1. HfZrO4 (space group P21), Pb on Hf's site, an ordered alloy: HSE (remark: this charge state isn't settled) distance from the Pb atom to its nearest neighbour, O (charge +2) 2.04 Å, displacement of the Pb atom from the lattice site (charge +2) 0.19 Å